DFT results

BaPdZnGa (R3m)
functional: PET-MAD-S 1.6 (machine-learned potential)
V/N: 24.4 Å³ per atom